First-principles data

Crystal & Symmetry & Case & Theory & Remark & Result & experiment \\
\hline
Na2CuAs & Cmcm & +1% uniaxial strain parallel to [001] & r²SCANh & - & calculated minimum direct band gap 1.461 eV; strain-induced change in total energy 0.324 meV atom⁻¹; applied uniaxial stress (σ > 0 for tension) 0.494 GPa & - \\
NaF3 & R-3m & - & DD-r²SCANH & - & calculated minimum direct band gap 6.796 eV & - \\
CuLuS2 & R-3m & - & r2SCAN & - & calculated minimum direct band gap 1.878 eV & - \\
ScSb2S4Br & C2/m & - & PBEsol & doubtful: it relaxed to a cell whose proportions differ from the given one's by over 8% & calculated minimum direct band gap 1.324 eV & - \\
GeO2 & Ima2 & +1% uniaxial strain parallel to [100] & HSE06 & - & calculated minimum direct band gap 5.809 eV & unstrained GeO2 (rutile, P42/mnm): band gap = 4.68 eV \\
hexagonal Mg3BN3 & - & +3% uniaxial strain parallel to [1-100] & HSE06 & - & calculated minimum direct band gap 2.279 eV & - \\
orthorhombic LaYO3 & Pnma & - & evGW0@PBEsol & - & calculated minimum direct band gap 8.042 eV & - \\
CsInW2O8 & P-3m1 & -3% biaxial strain in the (10-10) plane, other dimensions held & GAM & - & calculated minimum direct band gap 4.728 eV & - \\
Cd4SSe3 & R3m & - & HSE06 & - & calculated minimum direct band gap 1.526 eV & - \\
LuBO3 & Pmmn & - & MS-PBEl & - & calculated minimum direct band gap 4.398 eV & - \\
AuCuHgGeS4 & I-4 & with the lattice vectors of AuCuHgSiS4 & HSE06 & - & calculated minimum direct band gap 0.804 eV & - \\
Sc2InAlN4 & R3m & +0.75% biaxial strain parallel to (0001) & PBEsol & - & calculated minimum direct band gap 1.597 eV & - \\
MgIn2HfO6 & R3 & -4.5% uniaxial strain along [11-20], other dimensions held & HSE06 & - & calculated minimum direct band gap 4.461 eV; strain-induced change in total energy 23.65 meV atom⁻¹; applied uniaxial stress (σ > 0 for tension) -14.25 GPa & - \\
HfTi2Fe3Al6 & Imm2 & - & MS2 & - & calculated minimum direct band gap 0.579 eV & - \\
Ba3Mg3SbAs2H3 & R3 & - & HSE06 & - & calculated minimum direct band gap 2.836 eV & - \\
ZnBi2SnO6 & R3 & - & HSE06 & - & calculated minimum direct band gap 4.497 eV & - \\
NaTlO2 & R3m & - & HSE06 & - & calculated minimum direct band gap 1.768 eV & - \\
CaPbO2S & P4mm & with the lattice vectors of CaSnO2S & LAK & - & calculated minimum direct band gap 0.639 eV & - \\
BaCu2O2 & I41/amd & [100]–[001] shear strain: +3% & HSE06 & - & calculated minimum direct band gap 2.596 eV; strain-induced change in total energy 1.021 meV atom⁻¹; shearing stress (τ) 0.661 GPa & - \\
Cs2SrRuO6 & Fm-3m & - & HSE06 & - & calculated minimum direct band gap 1.490 eV & - \\
NaSr2CsCl6 & R3 & - & DD-r²SCANH & - & calculated minimum direct band gap 8.622 eV & - \\
GaO & Imm2 & +1% uniaxial strain along [010] & revPBE0 & - & calculated minimum direct band gap 3.563 eV & - \\
AlFBrI & R3m & with the lattice vectors of ScFBrI & DD-PBE0 & - & calculated minimum direct band gap 2.726 eV & - \\
KLiTlTaSe4 & I222 & - & rev-vdW-DF2 & - & calculated minimum direct band gap 1.947 eV & - \\
cubic SrCl2 & - & -2.4% [110] uniaxial strain, lateral dimensions fixed & LDA & - & calculated minimum direct band gap 5.115 eV & unstrained SrCl2 (Fm-3m): band gap = 7.5 eV \\
Ge2SeTe & R3m & - & r²SCAN+rVV10 & - & calculated minimum direct band gap 1.187 eV & - \\
InAlN2 & Pmc21 & -0.8% biaxial strain parallel to (010) & HSE06 & - & calculated minimum direct band gap 2.551 eV & Al0.5In0.5N (alloy, wurtzite, P63mc): optical gap = 2.56 eV (film, sputtered on sapphire, degenerate n-type 10^20-10^21 cm-3, Burstein-Moss shifted) \\
ScInN2 & R-3m & +1.5% biaxial strain in the (0001) plane & HSE06 & - & calculated minimum direct band gap 2.592 eV & - \\
CdTiSeO6 & P312 & with the lattice vectors of CdTiTeO6 & GW (G0W0@r²SCAN) & - & calculated minimum direct band gap 3.388 eV & - \\
GaBNP & P3m1 & - & PBEsol & - & calculated minimum direct band gap 0.439 eV & - \\
CuCdAlS3 & Cm & +2% biaxial strain in the (001) plane, other dimensions held & HSE06 & - & calculated minimum direct band gap 1.818 eV; strain-induced change in total energy 7.803 meV atom⁻¹; mean in-plane stress σ_∥ (positive = tensile) 2.880 GPa & - \\
Cu2CrS4 & P-42m & -2% biaxial strain parallel to (001) & r2SCAN & - & calculated minimum direct band gap 0.470 eV & - \\